{"formula": "NaZnP", "sg": "P4/nmm", "case": "(100) surface, 12.0 Å film", "xc": "DFT (PBEsol)", "calculated lowest direct bandgap [eV]": 0.757}
{"formula": "Br₄Cs₆I₄KRb", "sg": "C2/m, #12", "xc": "r2SCAN+D3(BJ)-ATM", "remark": "doubtful: it includes the strain energy of another functional's geometry", "ΔE_f [eV atom⁻¹]": -2.04}
{"formula": "C₄Ta₃Ti", "sg": "Cmmm, #65", "case": "neutral Ti monovacancy (V_Ti), 32-atom cell, from the pure elements", "xc": "DFT (PBEsol)", "E_form [eV]": 5.64}
{"formula": "CGe₂Si₃", "sg": "I4̄m2, #119", "xc": "DFT-LDA", "lattice constant a [Å]": 3.592, "lattice parameter c [Å]": 15.54}
{"formula": "RuNiSi2", "sg": "P4/mmm", "case": "(110) surface, 6.2 Å film", "xc": "RPBE", "remark": "doubtful: it includes the strain energy of another functional's geometry", "surface formation energy [J/m2]": 0.91}
{"formula": "BiSbScFeO6", "sg": "R3", "xc": "SevenNet-0 (machine-learned potential)", "average volume per atom [Å3/atom]": 13.7}
{"formula": "PbSnO2", "sg": "P21/m", "xc": "r2SCAN meta-GGA", "calculated lowest direct bandgap [eV]": 2.346}
{"formula": "(112̄0) Al₂AsCaIn surface", "sg": "P3m1, #156", "case": "8.8 Å film", "xc": "DFT (PBE)", "surface formation energy [J/m2]": 0.44}
{"formula": "GeHfSi₃Ti", "sg": "Cm, #8", "xc": "WC", "D(E) averaged from about 0.4 eV below to about 0.4 eV above E_F [states/eV per atom]": 0.320}
{"formula": "SiO2", "case": "(100) film, about 8 Å thick, with Se for the outermost O", "xc": "DFT-LDA", "EA [eV]": 2.06}
{"formula": "AlAs₃GaIn", "sg": "Cc, #9", "xc": "r2SCAN meta-GGA", "remark": "doubtful: it includes the strain energy of another functional's geometry", "In₂GaAs₃–Al₂GaAs₃ mixing energy (Imm2 endmembers as reference) [meV atom⁻¹]": 1.666}
{"formula": "Na₄S₄Sn", "sg": "P4̄2₁c, #114", "xc": "DFT (PBEsol)", "calculated lowest direct bandgap [eV]": 2.053}